A15 AuZr3 by DFT (LDA) (remark: doubtful: it includes the strain energy of another functional's geometry) → formation energy per atom -0.39 eV per atom
MnRhTe, (110) film, about 11 Å thick (on the ordered crystal's own axes), with Cd for the outermost Mn by DFT-PBEsol → D(E) averaged from about 0.2 eV below to about 0.2 eV above E_F 0.529 states/eV per atom, near-E_F spin polarization 57.78 %, highest spin magnetic moment among all atomic sites 3.659 Bohr magnetons
YIr2O6 (P-31m), (11-20) surface, 7.8 Å film by MS-B86bl (remark: not the ground state; doubtful: the cells may differ in a second way, such as a distortion that only some of them made, so their differences needn't come from the stated change) → calculated bandgap 0.00 eV
TaNb3P4 (Cm) by DFT (r2SCAN) → a-axis lattice constant 11.91 Å, b-axis length 3.336 Å, cell length c 13.34 Å
RbLiCdS2 (C2/m) by r2SCAN+D3(BJ)-ATM → orientationally averaged effective hole mass (harmonic average) 0.895 m₀
1T-ZrTe2 (P-3m1), Fe substituting for Zr, 1 in 9 by r2SCAN+rVV10 → a-axis lattice constant 3.972 Å, cell length c 6.713 Å, average distance from the dopant site to its 6 nearest neighbors 2.808 Å, volume change per atom -0.943 %
tetragonal NaRbO (100) (P4/nmm, no. 129), thickness t = 8.1 Å by WC (remark: doubtful: it includes the strain energy of another functional's geometry) → γ_surf 0.26 J/m^2
orthorhombic InBiO3 (Pnma, no. 62), Cd_Bi center, substitution level 1/8 by hybrid DFT (HSE06) → calculated maximum bandgap in the neighbourhood of the Fermi energy 2.551 eV, calculated energy separation between the highest filled and lowest empty states 1.009 eV, net spin magnetisation per cell 1 Bohr magnetons, highest spin magnetic moment among all atomic sites 0.205 Bohr magnetons